Computed values

1. Ac₂BaH₈ in Immm: r2SCAN effective mass of holes in the a direction 0.38 m0, hole eff. mass (c direction) 0.94 m0, hole effective mass along [010] 1.7 m0
2. ZnSnF6 in R-3: r2SCAN hole effective mass in the ab plane 4.1 m0, hole eff. mass (c direction) 2.5 m0
3. FePdSbO6 in P-31c: r2SCAN+U hole effective mass in the ab plane 2.8 m0, hole eff. mass (c direction) 2.1 m0
4. Sc₂Se₆Tl₂Zr in C2/m: r2SCAN+rVV10 valence-band hole effective mass at an angle of 4° to the reciprocal axis c* 0.19 m0, hole effective mass along [010] 0.84 m0, valence-band hole effective mass at an angle of 4° to a 1.0 m0
5. HgHfSe2 in R3m: r2SCAN+rVV10 hole effective mass in the ab plane 0.71 m0, hole eff. mass (c direction) 8.4 m0
6. double perovskite CoLa₂O₆Pt: r2SCAN+U valence-band hole effective mass at an angle of 15° to the reciprocal axis c* 1.4 m0, hole effective mass along [010] 3.1 m0, valence-band hole effective mass at an angle of 15° to a 3.4 m0
7. CaMnTe2 in P-3m1: r2SCAN+rVV10 hole effective mass in the ab plane 0.54 m0, hole eff. mass (c direction) 1.1 m0
8. alpha-BaO₈P₂Zr in C2/m: r2SCAN hole effective mass along [010] 1.8 m0, hole effective mass at 29° from the c axis 2.9 m0